Calculated properties

LAK on r²SCAN geometries gives an O atom (bonded to 2 In and 2 Zn; 2.97 Å from the defect) at an O vacancy holding one H (charge +1; as H on metal; the missing O was bonded to 2 In and 1 Ga; nearest metals In at 2.0 Å, Ga at 2.0 Å, In at 2.1 Å, Ga at 3.0 Å and In at 3.5 Å) in amorphous InGaZnO4 of low density (5.24 g/cm³) (remark: such values missed their lab check; a learned potential made the glass) a ¹⁷O quadrupole coupling constant (C_Q) of 2.81 MHz.